First-principles data

We ran r2SCAN meta-GGA on Ir$_4$PdAl$_5$ (P4/mmm) and found that its wavelength (dip in reflectance) is 400 nm and its reflectance (dip in reflectance) is 34 %.
When Mg$_2$Cu$_3$Al (P6$_3$/mmc) is calculated with r2SCAN meta-GGA, the wavelength (dip in reflectance) is 660 nm and the reflectance (dip in reflectance) is 64 %.